DFT results

Formula  Space group  Theory  Result
BaMo6S8  R-3  hybrid DFT (HSE06)  max. abs. magnetic moment per Mo atom (within atomic spheres) 0.17 μ_B
ZrNbAlC  P63mc  DFT (r2SCAN)  EFG V<sub>zz</sub> (Zr) 5.02 ×10²¹ V/m²; η of the EFG at Zr 0.00; abs(C<sub>Q</sub>) for Zr 21.4 MHz; highest Zr NQR frequency 6.41 MHz; EFG V<sub>zz</sub> (Nb) 0.68 ×10²¹ V/m²; η of the EFG at Nb 0.00
Ni<sub>5</sub>MnO<sub>4</sub>(BO<sub>3</sub>)<sub>2</sub>  No. 26  r2SCAN+U  plasma frequency 0.99 eV; RMS Fermi velocity 1.30 ×10⁵ m/s; bulk resistivity × electron mean free path 76.3 ×10⁻¹⁶ Ω m²; ω<sub>p</sub>,min 0.69 eV; highest plasma frequency ω<sub>p</sub> in any direction 1.34 eV; best-axis ρλ 50.5 ×10⁻¹⁶ Ω m²
FrCrF<sub>6</sub>  No. 12  r2SCAN+U  distance to the convex hull 0.0 meV/atom; density 4.40 g/cm^3; ΔE<sub>f</sub> with SOC -2.606 eV/atom
Tl<sub>2</sub>Ru<sub>2</sub>O<sub>7</sub>  No. 227  DFT (r2SCAN)  formation energy -1.04 eV/atom
Sr3Mg7Ga4  C2/m  DFT (r2SCAN)  ρλ figure of merit along the worst transport axis 27.5 ×10⁻¹⁶ Ω m²
SrAg<sub>2</sub>GaSn  No. 44  DFT (r2SCAN)  unscreened plasma energy of the conduction electrons 4.68 eV; minimum principal-axis bare plasma energy ħω_p,min 4.14 eV; lowest plasmon frequency 11.55 eV; solar absorptance α<sub>s</sub> (opaque) 42 %; daylight transmittance of a 10 nm film 20 %; hyperbolic spectral bandwidth Δ(ħω) 0.00 eV
Bi<sub>2</sub>Te<sub>2</sub>Se  No. 11  r2SCAN+rVV10  DOS-weighted average of E − E<sub>VBM</sub> over occupied Te 5p states -2.02 eV; 4p-projected electron count per Se site in the occupied bands 4.4; DOS-weighted average of E − E<sub>VBM</sub> over occupied Se 4p states -2.46 eV
Y<sub>3</sub>Zr<sub>2</sub>N<sub>4</sub>  No. 164  r2SCAN+rVV10  formation energy -1.80 eV/atom
KHClF  No. 46  DFT (r2SCAN)  a-axis electron effective mass 0.50 m_0; electron m* (∥ b) 0.50 m_0; c-axis electron effective mass 0.51 m_0
ScRu2Al2  P4/mbm  DFT (r2SCAN)  reflectance at 450 nm 45 %; reflectance at 550 nm 58 %; reflectance at 633 nm 58 %; reflectance at 650 nm 58 %
AuTi<sub>3</sub>S<sub>6</sub>  No. 148  DFT (r2SCAN)  mean Bader effective charge Q<sub>B</sub> of Au 0.38 e; mean Bader effective charge Q<sub>B</sub> of Ti 1.80 e; mean Bader effective charge Q<sub>B</sub> of S -0.96 e
Na3Y2AcTe6  C2/m  r2SCAN+rVV10  EFG V<sub>zz</sub> (Y) -0.25 ×10²¹ V/m²; η of the EFG at Y 0.48; EFG V<sub>zz</sub> (Ac) 5.07 ×10²¹ V/m²; η of the EFG at Ac 0.19
Sr3Ga2Al4  P-6m2  DFT (r2SCAN)  mean Bader effective charge Q<sub>B</sub> of Sr 1.37 e; mean Bader effective charge Q<sub>B</sub> of Ga -1.30 e; mean Bader effective charge Q<sub>B</sub> of Al -0.38 e
Li<sub>2</sub>ScInCl<sub>6</sub>  No. 148  r2SCAN+rVV10  average Bader volume per Li atom 3.6 Å³; average Bader volume per Sc atom 9.5 Å³; average Bader volume per In atom 32.5 Å³; average Bader volume per Cl atom 31.2 Å³
Ca<sub>3</sub>Zn(SeO<sub>3</sub>)<sub>4</sub>  No. 88  DFT (r2SCAN)  mean Bader effective charge Q<sub>B</sub> of Ca 1.67 e; mean Bader effective charge Q<sub>B</sub> of Zn 1.35 e; mean Bader effective charge Q<sub>B</sub> of Se 2.04 e; mean Bader effective charge Q<sub>B</sub> of O -1.21 e
MgZrRuRh  P4mm  DFT (r2SCAN)  average Bader volume per Mg atom 5.4 Å³; average Bader volume per Zr atom 12.7 Å³; average Bader volume per Ru atom 23.3 Å³; average Bader volume per Rh atom 23.4 Å³
AlPSe<sub>4</sub>  No. 16  r2SCAN+rVV10  nearest-neighbour bond length d(P–Se) 2.22 Å; nearest-neighbour bond length d(Al–Se) 2.38 Å
CsNiPu2Se4  Cmcm  r2SCAN+rVV10  N(E<sub>F</sub>) 0.33 per eV per atom
caesium pentaborate (CsB<sub>5</sub>O<sub>8</sub>)  No. 62  DFT (r2SCAN)  energy separation ΔE to the next valence band 0.00 eV
Sc₃In₃UTe₈  R3̄m, #166  r2SCAN+rVV10  V/N 31.9 Å3/atom
SrGa<sub>3</sub>Ge  No. 107  DFT (r2SCAN)  C<sub>11</sub> 72.1 GPa; C<sub>12</sub> 63.8 GPa; C<sub>13</sub> 34.4 GPa; C<sub>33</sub> 105 GPa; C<sub>44</sub> 42.6 GPa; C<sub>66</sub> 25.8 GPa
InVF<sub>6</sub>  No. 148  r2SCAN+U  C<sub>15</sub> 5.3 GPa
SrLaAgSe<sub>3</sub>  No. 63  r2SCAN+rVV10  DOS-weighted average of E − E<sub>VBM</sub> over occupied Se 4p states -1.94 eV